Within DFT (r2SCAN), the (010) facet of AgNi$_{3}$Sn$_{3}$ (space group Cm) (8.2 Å film) is found to have a surface formation energy of 1.1 J m-2.